Simulation summary

Formula, Symmetry, System, Method, Remark, Result
AgCu2Ga, P4/mmm, (001) in-plane biaxial strain of +3%, r2SCAN+D4, -, density of states within about 0.2 eV of the Fermi energy 0.266 states/eV per atom; average Fermi velocity 10.96 10⁵ m/s
VPt2Se4Te2, C2/m, -, vdW-DF, -, density of states within about 0.2 eV of the Fermi energy 0.537 states/eV per atom; spin polarization around the Fermi energy 60.19 %; maximum spin magnetic moment on a single atom 1.678 μ_B
Mn2CdZnO4, P4/mmm, -, PBE, not the ground state, density of states within about 0.2 eV of the Fermi energy 0.137 states/eV per atom; spin polarization around the Fermi energy 78.92 %; maximum spin magnetic moment on a single atom 4.472 μ_B
Cu2Bi2AsNCl2, R3m, at a pressure of 1.5 GPa, r²SCAN, -, density of states within about 0.2 eV of the Fermi energy 0.509 states/eV per atom
murashkoite (iron monophosphide), -, -, vdW-DF-cx, doubtful, density of states within about 0.2 eV of the Fermi energy 0.262 states/eV per atom
Sn3CGe2, I-4m2, "(001)-plane biaxial strain: +2.25%, cell clamped out of plane", PBE, -, density of states within about 0.2 eV of the Fermi energy 0.198 states/eV per atom; ΔE vs. the undeformed cell 9.776 meV/atom; mean in-plane stress σ_∥ (positive = tensile) 2.732 GPa
PtPdNi2Si4, Pm, +1.5% axial strain in the [010] direction, PBE, -, density of states within about 0.2 eV of the Fermi energy 0.265 states/eV per atom; ΔE vs. the undeformed cell 1.032 meV/atom; σ_uniaxial (tensile > 0) 1.563 GPa
PdPt2Ni, Pmmm, with the lattice vectors of CoPt2Ni, revPBE, -, density of states within about 0.2 eV of the Fermi energy 1.521 states/eV per atom; average Fermi velocity 2.812 10⁵ m/s; spin polarization around the Fermi energy -24.01 %; maximum spin magnetic moment on a single atom 0.687 μ_B
ordered InP0.25Sb0.75, P3m1, (0001) in-plane biaxial strain of -0.8%, LDA, -, density of states within about 0.2 eV of the Fermi energy 0.059 states/eV per atom
Hf2ZrBC2, P3m1, +2% axial strain in the [0001] direction, PBEsol, -, density of states within about 0.2 eV of the Fermi energy 0.231 states/eV per atom
tungsten phosphide, Fm-3m, -, PBE, -, density of states within about 0.2 eV of the Fermi energy 1.048 states/eV per atom; average Fermi velocity 5.477 10⁵ m/s; relative energy E_rel vs. the WC-type polymorph 802.3 meV/atom
Ti2CrSi6, C222, -, r2SCAN+rVV10, -, density of states within about 0.2 eV of the Fermi energy 0.336 states/eV per atom